## reaction Rh(CH3C(O)CC(CH3)O)(acac)* → Rh(acac)* + CH3C(O)CC(CH3)O* on Al/Rh-terminated RhAl(110), acac: acetylacetonate
r2SCAN+rVV10//rev-vdW-DF2 results
remark: this method puts whole depositions too far uphill
reaction energy with each species adsorbed separately: -0.27 eV

## MoF4 adsorbed on Si-terminated hexagonal MoSi2(10-11)
rev-vdW-DF2 results
remark: the surface itself rearranges
ZPE change on adsorption: 0.06 eV
adsorbate net charge from Bader charge analysis: -1.82 e
ΔΦ<sub>ads</sub> at an area of 1.07 nm² per adsorbate: 0.20 eV
ω<sub>max</sub> of the adsorbate (harmonic): 615 1/cm